With DD-r2SCANH, we obtain for AlSBr [C2/m, no. 12] a calculated Eg of 5.49 eV.